Computed values

compound; space group; system; functional; remark; calculated largest gap near EF [eV]; calculated gap between the highest occupied and lowest unoccupied levels [eV]
Cu3Mo2O9; P-1; -; vdW-DF; doubtful: the moment doesn't fit the electron count, so bands are partly filled on this k-mesh; 1.674; 0.000
ZrMo2O8; C2/m; Hf substituting for Zr, 1 in 4; DD-r²SCANH; doubtful: the cells may differ in a second way, such as a distortion that only some of them made, so their differences needn't come from the stated change; 5.618; 5.618